DFT results

Crystal & Case & Functional & Remark & ¹⁷O C_Q [MHz] & Quadrupolar asymmetry \\
\hline
low-density amorphous InGaZnO$_{4}$ (5.53 g/cm³) & O atom (bonded to 1 Ga and 2 Zn; 2.51 Å from the defect) at an O vacancy (charge +2; the missing O was bonded to 1 In, 1 Ga and 1 Zn; nearest metals Ga at 1.8 Å, Zn at 1.8 Å, In at 2.2 Å, Zn at 2.8 Å and Zn at 3.3 Å) & DFT-r2SCAN & such values missed their lab check; a learned potential made the glass & 5.49 & 0.38 \\